Calculated properties

| compound | space group | theory | result |
|---|---|---|---|
| Cu6AuSi | P-6m2, #187 | r²SCAN | principal component of the electric field gradient at the gold site -0.16 ×10²¹ V/m²; EFG asymmetry (Au) 0.00; absolute value of eQV_zz/h at the gold nucleus 2.07 MHz; highest Au NQR frequency 1.03 MHz |
| K3LiHg2F9 | P-3m1, #164 | r²SCAN | principal component of the electric field gradient at the mercury site 0.98 ×10²¹ V/m²; EFG asymmetry (Hg) 0.00; absolute value of eQV_zz/h at the mercury nucleus 9.13 MHz; highest Hg NQR frequency 4.56 MHz |